DFT results

At the r2SCAN meta-GGA level, an O atom (bonded to 1 In, 1 Ga and 1 Zn; 3.22 Å from the defect) at interstitial H (charge +1; as a hydroxyl; nearest metals Zn at 2.4 Å, Ga at 2.5 Å, In at 2.8 Å, In at 2.9 Å and Zn at 2.9 Å) in amorphous InGaZnO4 (remark: such values missed their lab check; a learned potential made the glass; includes a lasting rearrangement of the glass) shows a ¹⁷O NMR quadrupolar coupling parameter C_Q of 4.31 MHz and an asymmetry parameter of the nuclear quadrupole interaction of 0.88.

According to HSE06 on r2SCAN geometries, an O atom (bonded to 2 In and 1 Zn; 2.58 Å from the defect) at interstitial H (charge -1; as H on metal; nearest metals In at 1.8 Å, Zn at 1.9 Å, In at 2.3 Å, Ga at 2.5 Å and Zn at 3.4 Å) in amorphous InGaZnO_x (In/Ga/Zn molar ratio 5/1/3) (remark: such values missed their lab check; a learned potential made the glass; usually not the lowest form at this charge) has a ¹⁷O NMR quadrupolar coupling parameter C_Q of 5.41 MHz.

According to LAK on r2SCAN geometries, an O atom (bonded to 2 In and 2 Zn at 1.93 to 2.24 Å) in amorphous In-Ga-Zn oxide (In:Ga:Zn = 5:1:6) (defect-free, quenched sample 2) (remark: such values missed their lab check; a learned potential made the glass; the sign means little, as η is near 1) has a ¹⁷O NMR quadrupolar coupling parameter C_Q of 2.01 MHz.

At the HSE06 on r2SCAN geometries level, an O atom (bonded to 1 In and 3 Zn; 3.94 Å from the defect) at interstitial H (charge +1; as a hydroxyl; nearest metals Zn at 2.5 Å, In at 2.6 Å, In at 2.7 Å, In at 2.9 Å and In at 3.2 Å) in amorphous InGaZnO_x (In/Ga/Zn molar ratio 2/1/1) (remark: such values missed their lab check; a learned potential made the glass) shows a ¹⁷O NMR quadrupolar coupling parameter C_Q of -2.66 MHz.